Crystal & Symmetry & Case & Functional & Remark & Result \\
\hline
3C-SiC & F$\bar{4}$3m & K replacing Si ($\mathrm{K_{Si}}$), charge state +1, 2 unpaired electrons, free-carrier scattering neglected, defect concentration 1 × 10²⁰ cm⁻³ & PBEsol (partly with r²SCAN force constants) + T-matrix and Boltzmann transport & the same calculation in r2SCAN missed its lab check on dopants that give free carriers; the defect's scattering is probably a little low; leaves out scattering by the defect's spin or reorientation & mean defect scattering rate of 2 THz phonons 2.1 ns⁻¹; mean defect scattering rate of 3 THz phonons 190 ns⁻¹; mean defect scattering rate of 4 THz phonons 250 ns⁻¹; mean defect scattering rate of 6 THz phonons 73 ns⁻¹; mean defect scattering rate of 8 THz phonons 130 ns⁻¹; mean defect scattering rate of 12 THz phonons 110 ns⁻¹ \\
diamond (C) & - & Cl substitutional ($\mathrm{Cl_{C}}$), charge state +2, 1 unpaired electron, free-carrier scattering neglected, defect concentration 1 × 10²⁰ cm⁻³ & HSE06 (partly with r²SCAN force constants) + T-matrix and Boltzmann transport & the same calculation in r2SCAN missed its lab check on dopants that give free carriers; leaves out scattering by the defect's spin or reorientation; from a small supercell, whose images affect the defect strongly; the force constants are rough & mean defect scattering rate of 4 THz phonons 1.3 ns⁻¹; mean defect scattering rate of 6 THz phonons 15 ns⁻¹; mean defect scattering rate of 8 THz phonons 280 ns⁻¹; mean defect scattering rate of 12 THz phonons 220 ns⁻¹; mean defect scattering rate of 16 THz phonons 140 ns⁻¹; mean defect scattering rate of 24 THz phonons 140 ns⁻¹ \\